Simulation summary

At the PBEsol on HSE06 geometries level, an As–Sn defect pair (As_Ga–Sn_Ga) in zinc-blende GaAs (charge 0, spin 1/2, about Cs symmetry, nucleus: As with 4 Ga at 2.44 to 2.45 Å, 5.57 Å from the atom with the most spin, mean of 2 alike) (remark: the isotropic part lacks core polarization; in a test radical the isotropic part was over 25% off the all-electron value) shows a Fermi contact hyperfine constant of ⁷⁵As of 42.3 MHz and a ⁷⁵As anisotropic hyperfine constant b (A∥ = a + 2b) of 3.82 MHz.